First-principles data

crystal	space group	case	method	remark	result
Al(CH3)3* + TiCl4* -> Al(CH3)3Cl* + TiCl3* on Al-terminated Al3Ti (110)	-	-	harmonic transition-state theory on optB88-vdW//rev-vdW-DF2	the same calculation in rev-vdW-DF2 missed its lab check on barriers; further bonds break past the saddle	log10 of the forward rate constant in s⁻¹ at 200 °C, per site at unit coverages -0.4; log10 of the forward rate constant in s⁻¹ at 300 °C, per site at unit coverages 2.1; log10 of the forward rate constant in s⁻¹ at 400 °C, per site at unit coverages 3.9; log10 of the reverse reaction rate per site in s⁻¹ at unit coverages and 300 °C 5.1
the reaction WH* → W* + H* on W(110)	-	-	RPBE//rev-vdW-DF2	-	reaction barrier measured from the adsorbed reactant 0.15 eV
CNH_ads → CN_ads + H_ads on silicon-terminated NiSi2(111)	-	-	RPBE//rev-vdW-DF2	not checked against measurements	ΔE of reaction with adsorbates at infinite separation -0.61 eV
elementary step CF2CCHC(CF2)O* + * → CFCCHC(CF2)O* + F* on θ-CuAl2(001) with Al termination	-	-	harmonic transition-state theory on r²SCAN+rVV10//rev-vdW-DF2	the same calculation in rev-vdW-DF2 missed its lab check on barriers	log10 of the rate constant of the forward reaction in s⁻¹ at 200 °C 10.9; log10 of the rate constant of the forward reaction in s⁻¹ at 300 °C 11.1; log10 of the rate constant of the forward reaction in s⁻¹ at 400 °C 11.3; log10 of the reverse reaction rate per site in s⁻¹ at unit coverages and 300 °C -7.8
scandium and molybdenum co-doped tetragonal-phase ZrO2 (P42/nmc), at 6.25% and 3.12% of cation sites, respectively	-	zero pressure, one Zr29Sc2MoO64 SQS	r²SCAN+rVV10	-	Born effective charge Z* of Sc (average) 4.08 e; Born effective charge Z* of Zr (average) 5.46 e; Born effective charge Z* of Mo (average) 5.89 e; Born effective charge Z* of O (average) -2.69 e
aminated (001) facet of monoclinic HfO2 with bridge sites occupied by NH2 at 3.8 groups/nm² and OH at 3.8 groups/nm²	-	(dimethylamino)trimethylsilane adsorbed, slab cell with a surface area of 1.06 nm²	r²SCAN+rVV10	not checked against measurements; the slab has a lower form	adsorption energy of the intact molecule, negative when bound -0.72 eV
SiH2I on Si-terminated h-MoSi2(10-11)	-	-	RPBE//rev-vdW-DF2	the same calculation in rev-vdW-DF2 missed its lab check; the surface itself rearranges; some starts fell apart, so it may be short-lived	reaction energy to form it from the gases SiH4, HI and H2 -0.85 eV
amorphous In-Ga-Zn oxide (In:Ga:Zn = 1:1:2)	-	Zn atom (neighbours O at 1.89, 1.90 and 2.06 Å; H at 1.71 Å; nearest metal Zn at 3.08 Å; 1.71 Å from the defect) at an O vacancy holding one H (charge +1; as H on metal; the missing O was bonded to 2 In and 2 Zn; nearest metals Zn at 1.8 Å, In at 2.1 Å, In at 2.3 Å, Zn at 2.5 Å and In at 3.1 Å)	r²SCAN ΔSCF	not checked against measurements; a learned potential made the glass; without the cell's charged background, about 0.2 eV higher per unit of positive charge	Zn 2p core-level binding energy shift relative to the Zn average in the defect-free film 0.29 eV
alpha-quartz SiO2	P3221	interstitial C, net spin 1 μB at charge +1 and 0 μB at charge 0	DD-r²SCAN	one charge is never the lowest (negative U); the same atoms are lower as another defect; such values missed their lab check	lattice relaxation energy in charge state +1, starting from the relaxed structure of charge state 0 1.27 eV; Huang-Rhys parameter for charge state +1, from the relaxed geometry of charge state 0 20; ħΩ (charge +1, +1/0 configuration coordinate) 53 meV; lattice relaxation energy in charge state 0, starting from the relaxed structure of charge state +1 1.40 eV; Huang-Rhys parameter for charge state 0, from the relaxed geometry of charge state +1 20; ħΩ (charge 0, +1/0 configuration coordinate) 61 meV
reaction Ru(cyclo[CH2CHCHCHCHCH])(cymene)* → Ru(cymene)* + cyclo[CH2CHCHCHCHCH]* on Ru(10-15)	-	cymene: p-cymene	rev-vdW-DF2	this method missed its lab check	reaction barrier measured from the adsorbed reactant 0.38 eV
bare Cu(111)	-	reaction Hf(MeCp)2Me(OMe) → Hf(MeCp)2(OMe)* + Me* (Hf(MeCp)2Me(OMe) = methoxo(methyl)bis(methylcyclopentadienyl)hafnium) at a full inhibitor layer of butanethiol (bound by BuSH → C4H9S* + ½ H2; 6.1 per nm²), 1.48 nm² cell	r²SCAN+rVV10	not checked against measurements; a product has no bond to the surface, and might desorb; a surface atom is drawn up, over an unknown barrier	reaction energy to the adsorbed products, relative to the separated reactants 2.42 eV
reaction Al(N(CH3)2)2* → Al(N(CH3)2)* + N(CH3)2* on Al-terminated γ-TiAl(110)	-	-	optB88-vdW//rev-vdW-DF2	this method puts whole depositions too far uphill	ΔE of reaction with adsorbates at infinite separation 0.65 eV